| formula | system | theory | remark | decadic logarithm of the rate coefficient in s⁻¹ for reaction out of the adsorbed state at 250 °C |
|---|---|---|---|---|
| amorphous TiO₂ surface with an OH density of 4.1 nm⁻² | reaction C3H9Si* + H2 → C3H10Si + H* at a full inhibitor layer of (dimethylamino)trimethylsilane (bound by SiMe3(NMe2) + H* → SiC3H9* + C2H7N; 3.4 per nm²), 1.46 nm² surface unit cell, gas-phase pressure of 10 Pa | transition-state theory on HSE06-D3(BJ)//r2SCAN+rVV10 | r2SCAN+rVV10 missed its lab check on layers' densities and losses; one patch of a glass that a learned potential made; with estimated vibrations | -11.1 |
| amorphous SiO2 with 4.1 OH per nm² | reaction SiMe3(NHSiMe3) → hmds* + H* (by N-H scission, opening one of the surface's Si-O bonds; SiMe3(NHSiMe3) = hexamethyldisilazane), 1.45 nm² cell, gas at 10 Pa | transition-state theory on optB88-vdW//r2SCAN+rVV10 | r2SCAN+rVV10 missed its lab check on sticking probabilities; one patch of a glass that a learned potential made; the adsorbed and transition states count from slightly different forms of the surface; the slab has a lower form; with estimated vibrations | -1.0 |